Bi₂OSF₂ in Pmc2₁, (110)-oriented surface, 6.9 Å slab / GGA-PBEsol / valence band maximum below the vacuum level: 6.44 eV
SrCsSbBr₆ in P312 / PET-MAD-S 1.6 (machine-learned potential) / VRH shear modulus G: 3.21 GPa / Hill-averaged Young's modulus: 8.80 GPa / elastic constant C11: 20.04 GPa / elastic constant C12: 14.01 GPa / elastic constant C13: 9.35 GPa / elastic constant C33: 9.68 GPa